First-principles data

compound, space group, system, method, work function [eV]
Mn2Ga5, P4/mbm, "(100) surface, 4.3 Å film", LDA, 4.4